Computed values

[r2SCAN+rVV10] monoclinic magnesium hafnium tantalum nitride Mg3Hf2TaN6 in C2/m, #12, neutral magnesium on the hafnium site, 36-atom supercell, referenced to the pure elements: formation energy = 1.1 eV